{"compound": "K₂NbO₆Ta", "space_group": "No. 107", "method": "DFT (LDA)", "energy of mixing from KNbO3 and KTaO3 in the P4mm structure [meV/atom]": 0.944}